Calculated properties

compound  space group  case  method  remark  result
bare RuAl(110)  -  I atom (bonded to Hf, and to Al and 2 Ru of the surface; one of 2 alike) of intact adsorbed HfI4, coverage 1.00 per nm²  r2SCAN on r2SCAN+rVV10 geometries  partly dissociated, with a bond stretched by over 18%  ground-state Bader charge of I -0.50 e; q_Bader(I) with the core hole (hole charge included) -0.08 e; ΔN_Bader of the adsorbate (core-hole state minus ground state, overestimates charge transfer) 0.72
(0001) surface of ruthenium with every fcc hollow occupied by one hydrogen atom  -  I atom (bonded to 3 Ru of the surface) of reacted SiI4 (split into I3Si (on Ru) and I (on Ru)), coverage 0.99 per nm²  r2SCAN on r2SCAN+rVV10 geometries  other products may be lower  ground-state Bader charge of I -0.07 e; q_Bader(I) with the core hole (hole charge included) 0.12 e; ΔN_Bader of the adsorbate (core-hole state minus ground state, overestimates charge transfer) 0.86
Al3Sc (scandium trialuminide)  Pm-3m, No. 221  interstitial I atom, most stable site, I takes a site of Al and pushes that atom out, I next to 10 Al and 4 Sc, host Al displaced off the lattice sites  r2SCAN meta-GGA  -  net Bader charge of iodine -1.18 e; Bader atomic volume of iodine 28.6 Å^3
uncovered (111) face of iridium  -  I atom (in HfI3; bonded to Hf, and to Ir of the surface; one of 3 alike) of reacted HfI4 (split into HfI3 (on Ir) and I (on Ir)), coverage 0.98 per nm²  r2SCAN on r2SCAN+rVV10 geometries  other products may be lower  ground-state Bader charge of I -0.36 e; q_Bader(I) with the core hole (hole charge included) 0.03 e; ΔN_Bader of the adsorbate (core-hole state minus ground state, overestimates charge transfer) 0.76